Calculated properties

transition-state theory on optB88-vdW//r2SCAN+rVV10 run on bare W(110) surface, reaction Ta(NMe2)5 → Ta(NMe2)4* + NMe2* (Ta(NMe2)5 = pentakis(dimethylamido)tantalum) at a full inhibitor layer of butanethiol (bound by BuSH → C4H9* + S* + ½ H2; 2.7 per nm²), less one molecule per cell,, surface cell area 1.48 nm², p = 10 Pa (remark: not checked against measurements; a product has no bond to the surface, and might desorb; from a constrained structure, not a true saddle; the inhibitors move aside, over an unknown barrier; the product can fall back, so it assumes a further step that takes 1 s; with estimated vibrations) finished: log10(net TOF / s⁻¹) at 150 °C, without competing reactions = -6.6, log10(net TOF / s⁻¹) at 250 °C, without competing reactions = -8.4, log10(net TOF / s⁻¹) at 350 °C, without competing reactions = -9.9
transition-state theory on rev-vdW-DF2//r2SCAN+rVV10 run on product surface of O-H* + MoO2Br2 → O-MoO2Br* + HBr on methylated amorphous SiO2 (a model for SiOCH with 2.8 Si-CH3 and 1.4 OH per square nanometer), reaction MoO2Br* + H2 → MoHOBr(OH)*, surface cell area 1.45 nm², p = 10 Pa (remark: not checked against measurements; one patch of a glass that a learned potential made; the product can fall back, so it assumes a further step that takes 1 s; the slab may have a lower form; with estimated vibrations) finished: log10(net TOF / s⁻¹) at 150 °C, without competing reactions = -19.4, log10(net TOF / s⁻¹) at 250 °C, without competing reactions = -17.9, log10(net TOF / s⁻¹) at 350 °C, without competing reactions = -16.9, log10(net TOF / s⁻¹) at 450 °C, without competing reactions = -16.2
transition-state theory on optB88-vdW//r2SCAN+rVV10 run on bare Ru(0001) surface, reaction HfCl4 → HfCl3* + Cl* at a full inhibitor layer of 1-hexyne (bound by BuCCH → C6H9* + ½ H2; 6.3 per nm²), less one molecule per cell,, surface cell area 1.57 nm², p = 10 Pa (remark: not checked against measurements; from a constrained structure, not a true saddle; the product can fall back, so it assumes a further step that takes 1 s; the top may be a constrained point on the way into the layer; with estimated vibrations) finished: log10(net TOF / s⁻¹) at 150 °C, without competing reactions = -24.8, log10(net TOF / s⁻¹) at 250 °C, without competing reactions = -22.6, log10(net TOF / s⁻¹) at 350 °C, without competing reactions = -21.1
transition-state theory on optB88-vdW//r2SCAN+rVV10 run on amorphous Ta2O5 with 4.7 OH per nm², reaction O-[C5H13O2Si]* + Ru(EtCp)2 → O-Ru(EtCp)* + [C5H13O2Si]EtCp (Ru(EtCp)2 = bis(ethylcyclopentadienyl)ruthenium) at a full inhibitor layer of trimethoxy(propyl)silane (bound by Si(nPr)(OMe)3 + H* → SiC5H13O2* + CH4O; 1.6 per nm²), 1.27 nm² cell, gas at 10 Pa (remark: not checked against measurements; a higher saddle may lie on the way; from a constrained structure, not a true saddle; one patch of a glass that a learned potential made; the products lie above the transition state; the slab has a lower form; with estimated vibrations) finished: log10(net TOF / s⁻¹) at 150 °C, without competing reactions = -43.1, log10(net TOF / s⁻¹) at 250 °C, without competing reactions = -33.9, log10(net TOF / s⁻¹) at 350 °C, without competing reactions = -27.8
transition-state theory on r2SCAN+rVV10 run on amorphous HfO2 with 6.7×10¹⁴ OH/cm², reaction O-H* + HfCp(NMe2)3 → O-Hf(C5H5)(NMe2)2* + HNMe2 (HfCp(NMe2)3 = (cyclopentadienyl)tris(dimethylamido)hafnium) at a full inhibitor layer of isopropanol (bound by iPrOH + OH* → C3H7O* + H2O; 5.0 per nm²), surface cell area 1.19 nm², p = 10 Pa (remark: not checked against measurements; a surface atom is drawn up, over an unknown barrier; from a constrained structure, not a true saddle; one patch of a glass that a learned potential made; the final products' energy is unknown; with estimated vibrations) finished: log10(net TOF / s⁻¹) at 150 °C, without competing reactions = -75.5, log10(net TOF / s⁻¹) at 250 °C, without competing reactions = -62.5, log10(net TOF / s⁻¹) at 350 °C, without competing reactions = -53.6
transition-state theory on HSE06-D3(BJ)//r2SCAN+rVV10 run on a-Si3N4 slab terminated by NH2 (4.3 nm⁻²) and NH (4.3 nm⁻²), reaction [C2H3O2]* + Hf(NO3)4 → NO3* + [C2H3O2]Hf(NO3)3 at a full inhibitor layer of acetic acid (bound by AcOH + NH2* → C2H3O2* + NH3; 4.3 per nm²), surface cell area 1.16 nm², p = 10 Pa (remark: not checked against measurements; from a constrained structure, not a true saddle; its edge-sharing tetrahedra may be unusually reactive; one patch of a glass that a learned potential made; the slab has a lower form; with estimated vibrations) finished: log10(net TOF / s⁻¹) at 150 °C, without competing reactions = -25.6, log10(net TOF / s⁻¹) at 250 °C, without competing reactions = -21.4, log10(net TOF / s⁻¹) at 350 °C, without competing reactions = -18.5
transition-state theory on ωB97M-V//r2SCAN+rVV10 run on hydroxylated monoclinic ZrO2(-111), with 4.5 bridging OH per nm², reaction O-H* + Ru(chd)(CO)3 → O-Ru(CO)3(chd·H)* (Ru(chd)(CO)3 = tricarbonyl(1,3-cyclohexadiene)ruthenium), 1.33 nm² cell, gas at 10 Pa (remark: r2SCAN+rVV10 missed its lab check on sticking probabilities; a lower path may exist; the product can fall back, so it assumes a further step that takes 1 s; with estimated vibrations) finished: log10(net TOF / s⁻¹) at 150 °C, without competing reactions = -19.0, log10(net TOF / s⁻¹) at 250 °C, without competing reactions = -16.0, log10(net TOF / s⁻¹) at 350 °C, without competing reactions = -14.7, log10(net TOF / s⁻¹) at 450 °C, without competing reactions = -14.9
transition-state theory on rev-vdW-DF2//r2SCAN+rVV10 run on clean (100) surface of TiN, reaction Ru(EtCp)(dmpd) → Ru(dmpd)* + EtCp* (Ru(EtCp)(dmpd) = (2,4-dimethylpentadienyl)(ethylcyclopentadienyl)ruthenium) at a full inhibitor layer of ethanol (bound by EtOH → C2H5O* + ½ H2; 6.7 per nm²), less one molecule per cell,, surface cell area 1.78 nm², p = 10 Pa (remark: not checked against measurements; a surface atom is drawn up, over an unknown barrier; from a constrained structure, not a true saddle; its electronic state is in doubt; the final products' energy is unknown; with estimated vibrations) finished: log10(net TOF / s⁻¹) at 150 °C, without competing reactions = -49.0, log10(net TOF / s⁻¹) at 250 °C, without competing reactions = -39.9, log10(net TOF / s⁻¹) at 350 °C, without competing reactions = -33.6
transition-state theory on r2SCAN+rVV10 run on amorphous Al2O3 with 7.2×10¹⁴ OH/cm², reaction O-H* + MoO2Cl2 → O-MoO2Cl* + HCl at a full inhibitor layer of hexamethyldisilazane (bound by SiMe3(NHSiMe3) + H* → SiC3H9* + SiC3H11N; 2.7 per nm²), less one molecule per cell,, surface cell area 1.11 nm², p = 10 Pa (remark: not checked against measurements; one patch of a glass that a learned potential made; the slab has a lower form; with estimated vibrations) finished: log10(net TOF / s⁻¹) at 250 °C, without competing reactions = 0.2, log10(net TOF / s⁻¹) at 400 °C, without competing reactions = 0.0, log10(net TOF / s⁻¹) at 550 °C, without competing reactions = -0.1
transition-state theory on optB88-vdW//r2SCAN+rVV10 run on bare Mo(110) surface, reaction MoO2Cl2 → MoO2Cl* + Cl* at a full inhibitor layer of CF3COOH (bound by CF3COOH → C2OF3* + O* + ½ H2; 3.9 per nm²), less one molecule per cell,, surface cell area 1.54 nm², p = 10 Pa (remark: not checked against measurements; no saddle was found; the product can fall back, so it assumes a further step that takes 1 s; the products lie above the transition state; with estimated vibrations) finished: log10(net TOF / s⁻¹) at 250 °C, without competing reactions = -4.6, log10(net TOF / s⁻¹) at 400 °C, without competing reactions = -4.0, log10(net TOF / s⁻¹) at 550 °C, without competing reactions = -5.6
transition-state theory on r2SCAN+rVV10 run on bare Cu(111), reaction Hf(OiPr)4 → Hf(OiPr)3* + OiPr* (Hf(OiPr)4 = tetraisopropoxohafnium) at a full inhibitor layer of butanethiol (bound by BuSH → C4H9S* + ½ H2; 6.1 per nm²), 1.48 nm² cell, gas at 10 Pa (remark: not checked against measurements; a structure isn't fully relaxed; a surface atom is drawn up, over an unknown barrier; from a constrained structure, not a true saddle; its electronic state is in doubt; the final products' energy is unknown; with estimated vibrations) finished: log10(net TOF / s⁻¹) at 150 °C, without competing reactions = -51.1, log10(net TOF / s⁻¹) at 250 °C, without competing reactions = -42.1, log10(net TOF / s⁻¹) at 350 °C, without competing reactions = -36.0
transition-state theory on rev-vdW-DF2//r2SCAN+rVV10 run on Si(110):H with one Si–H bond per top-layer atom, reaction SnCl4 → SnCl3* + Cl* (opening one of the surface's Si-Si bonds), surface cell area 1.25 nm², p = 10 Pa (remark: this method missed its lab check on sticking probabilities; a lower path may exist; the product can fall back, so it assumes a further step that takes 1 s; with estimated vibrations) finished: log10(net TOF / s⁻¹) at 150 °C, without competing reactions = -20.8, log10(net TOF / s⁻¹) at 250 °C, without competing reactions = -17.2, log10(net TOF / s⁻¹) at 350 °C, without competing reactions = -16.3, log10(net TOF / s⁻¹) at 450 °C, without competing reactions = -15.8